Simulation summary

Task: estimate the r2SCAN+D4 result for marcasite-type OsAs2.
Answer: enthalpy of formation -0.31 eV atom⁻¹